{"formula": "CO(ads) → C(ads) + O(ads) on Mo(110) covered with 8.9 Cl atoms nm⁻²", "case": "supercell area of 1.12 nm²", "xc": "rev-vdW-DF2", "remark": "the barrier may be too high, as the path starts above the reactants' lowest state", "length of the breaking C-O bond in the transition state [Å]": 1.77, "modulus of the imaginary harmonic frequency of the transition structure on a rigid slab [cm⁻¹]": 490, "net Bader charge of the adsorbate at the transition state [e]": -1.79, "ZPVE correction to the forward barrier height [eV]": -0.03}